Q: What does HSE06 give for Te at the Si position in B20 RuSi?
A: The distance from the Te atom to its nearest neighbour, Ru (charge +2) is 2.45 Å, the displacement of the Te atom from the lattice site (charge +2) is 0.05 Å, the distance from the Te atom to its nearest neighbour, Ru (charge +1) is 2.47 Å, the displacement of the Te atom from the lattice site (charge +1) is 0.01 Å, the distance from the Te atom to its nearest neighbour, Ru (charge 0) is 2.48 Å and the displacement of the Te atom from the lattice site (charge 0) is 0.02 Å.